MS-B86bl gives monoclinic SrCa$_{5}$Se$_{6}$ (#12) a reciprocal of the direction-averaged inverse hole effective mass of 0.460 m_0.
r2SCAN predicts that trigonal TaTiN (#157) has a ΔH$_{f}$ of -1.27 eV atom⁻¹.